We ran PBEsol on Mg7Ge7C2N12 (R-3, rhombohedral) (two solute atoms far from each other) and found that its total magnetic moment per cell is 2 μB, its highest spin magnetic moment among all atomic sites is 0.258 μB and its pair binding energy (negative = bound) is -0.175 eV.
When B substituting for Be in alpha-BeI2 (Ibam) (10% B) is calculated with LDA (remark: doubtful), the total magnetic moment per cell is 1 μB.
We ran r2SCAN+D3(BJ) on a neutral Hg vacancy in HgAlInS2Se2 (C2) (35-atom cell) and found that its total magnetic moment per cell is 2 μB and its highest spin magnetic moment among all atomic sites is 0.320 μB.
When a vanadium-on-Cr substitution in a sheet of GeCrTe3 (on 1 of 6 sublattice sites) is calculated with PBEsol, the total magnetic moment per cell is 17 μB and the highest spin magnetic moment among all atomic sites is 3.364 μB.